Within PBE, Ta4Cu3PtAl8 (space group Immm) is found to have a formation energy per atom of -0.1 eV per atom.
CoPdNi (space group P3m1) was studied in vdW-DF2 (remark: doubtful: it includes the strain energy of another functional's geometry), where its formation energy per atom equals 0.2 eV per atom.
GeSi2N4 (space group Pm) was studied in PBE (remark: doubtful: it includes the strain energy of another functional's geometry), where its formation energy per atom equals -0.8 eV per atom.
BaSrZrRuO6 (space group Pmmm) was studied in PBEsol, where its formation energy per atom equals -2.6 eV per atom.
Experimentally, CaCl2 (Pnnm) has a formation enthalpy of -795.8 kJ/mol. Within PET-OMat-S (machine-learned potential), orthorhombic calcium dichloride (space group Pnnm) is found to have a formation energy per atom of -2.6 eV per atom.
InGaAl6As8 (space group P1) was studied in r2SCAN (remark: doubtful: it includes the strain energy of another functional's geometry), where its formation energy per atom equals -0.6 eV per atom.
CoIrSi4 (space group P4/mmm) was studied in PBE, where its formation energy per atom equals -0.5 eV per atom.
Within r2SCAN+rVV10, SrPbMgMoO6 (space group I-4) is found to have a formation energy per atom of -2.5 eV per atom.